First-principles data

| Formula | Space group | Theory | Result |
|---|---|---|---|
| trigonal KZnCrF₆ | P3̄1c | r2SCAN+U | avg. spin mag. moment per Cr (own + induced) 3 μB |
| trigonal Ba₃Fe₂AlO₉ | P3̄m1 | r2SCAN | avg. spin mag. moment per Fe (own + induced) 3.74 μB |